First-principles data

DFT-PBEsol gives rhombohedral CsNa₂LaI₆ in R3, no. 146 a polycrystalline shear modulus in the Voigt-Reuss-Hill approximation of 3.60 GPa, a VRH-averaged elastic modulus E of 9.73 GPa, an elastic constant C11 of 15.88 GPa, an elastic constant C12 of 9.94 GPa and an elastic constant C13 of 7.84 GPa.

DFT-PBEsol predicts that AgInCl4 in I-4 (remark: without LO-TO splitting) has a highest optical phonon frequency at Γ of 310 cm-1.

HISS predicts that rhombohedral CsRb₂TlCl₆ in R3, no. 146 has a calculated band gap of 4.55 eV.

DFT-PBEsol gives tetragonal BeCd₂S₂Se in I4̄m2, no. 119 a directionally averaged hole effective mass (harmonic mean) of 0.313 m_e, a polycrystalline shear modulus in the Voigt-Reuss-Hill approximation of 22.57 GPa, a VRH-averaged elastic modulus E of 60.86 GPa, an elastic constant C11 of 100.5 GPa and an elastic constant C12 of 36.54 GPa.

DFT-r2SCAN predicts that Mg2CuGaSe4 in I-42m (+0.8% uniaxial strain along [110]) has a frequency of the lowest Γ-point optical mode (negative values denote imaginary frequencies) of 67.69 cm-1, a mean high-frequency relative permittivity of 6.138 and an isotropically averaged refractive index n(λ → ∞) of 2.478.

DFT-PBEsol gives orthorhombic Mo₄Cu₃Pt in Fmm2, no. 42 a density of electronic states g(E) within roughly 0.2 eV on either side of the Fermi level of 0.694 states/eV per atom.

PET-MAD-S 1.6 (machine-learned potential) gives tetragonal Tl₂GeS in I4̄2d, no. 122 (remark: without LO-TO splitting) a highest optical phonon frequency at Γ of 209 cm-1.

r²SCAN+D3(BJ)-ATM predicts that hexagonal Mg₂PtZn in P6₃/mmc, no. 194 has a volume per atom of 17.4 Å^3/atom.

PBE0 gives BaSrFeTaO6 in F-43m (remark: not the ground state) a magnetization M of 0.50 μB per atom.

MACE-MPA-0 (machine-learned potential) gives monoclinic Y₄N₂O₃ in C2/m, no. 12 a frequency of the lowest Γ-point optical mode (negative values denote imaginary frequencies) of 93.91 cm-1.

DFT-HSE06 gives Ru2IrZn6Pd3 in Cmmm a volume per atom of 13.8 Å^3/atom.

PBE0-1/3+SOC predicts that triclinic Cu₃AgGe₂S₄Te₂ in P1, no. 1 has a volume per atom of 22.2 Å^3/atom.

DFT-HSE06 predicts that tetragonal TiNiRu₅ in P4/mmm, no. 123 has a frequency of the lowest Γ-point optical mode (negative values denote imaginary frequencies) of 73.98 cm-1.

PET-MAD-S 1.6 (machine-learned potential) gives tetragonal Rb₃AuI₂ in I4/mmm, no. 139 a volume per atom of 47.8 Å^3/atom.

PET-OMat-S (machine-learned potential) predicts that rhombohedral KLaS₂ in R3̄m, no. 166 has a frequency of the lowest Γ-point optical mode (negative values denote imaginary frequencies) of 87.15 cm-1.

r²SCAN+D3(BJ)-ATM predicts that BaLu2S4 in Fd-3m has a ΔEf of -2.36 eV atom⁻¹.